At the HSE06 hybrid DFT level, ScAl3N4 in Amm2 (Amm2 order) shows an E<sub>onset</sub> (α = 10 μm⁻¹) of 5.348 eV, a reflectance R at λ = 589 nm of 13.40 %, an index of refraction at 589 nm of 2.155, an extinction coefficient κ (λ = 589 nm) of 0.000, an index of refraction at 193 nm of 2.849 and an extinction coefficient κ (λ = 193 nm) of 1.051.

According to mBJ, chalcopyrite-type CuPN<sub>2</sub> has an E<sub>onset</sub> (α = 10 μm⁻¹) of 3.600 eV, a reflectance R at λ = 589 nm of 16.91 %, an index of refraction at 589 nm of 2.397, an extinction coefficient κ (λ = 589 nm) of 0.000, an index of refraction at 193 nm of 2.007 and an extinction coefficient κ (λ = 193 nm) of 0.767.

At the MVS level, ordered Cd<sub>0.5</sub>Hg<sub>0.5</sub>Se<sub>0.75</sub>S<sub>0.25</sub> in Pm shows an E<sub>onset</sub> (α = 10 μm⁻¹) of 2.640 eV, a reflectance R at λ = 589 nm of 19.41 %, an index of refraction at 589 nm of 2.556, an extinction coefficient κ (λ = 589 nm) of 0.206, an index of refraction at 193 nm of 2.078 and an extinction coefficient κ (λ = 193 nm) of 1.652.

According to HSE06 hybrid DFT, Al6As5Sb in Pm has an E<sub>onset</sub> (α = 10 μm⁻¹) of 3.324 eV, a reflectance R at λ = 589 nm of 27.19 %, an index of refraction at 589 nm of 3.179, an extinction coefficient κ (λ = 589 nm) of 0.007, an index of refraction at 193 nm of 1.574 and an extinction coefficient κ (λ = 193 nm) of 2.927.